Calculated properties

DFT-HSE06 gives C on B's site next to a vacancy of N in h-BN (P63/mmc) (at the measured lattice, charge +1, spin 1/2, about C2v symmetry, nucleus: B with 3 N at 1.44 to 1.45 Å, 5.16 Å from the atom with the most spin, mean of 2 alike) (remark: in a test radical the isotropic part was over 25% off the all-electron value) an a_iso(¹¹B) of 7.54 MHz and an A_dip(¹¹B) (A∥ = A_iso + 2A_dip) of 0.99 MHz.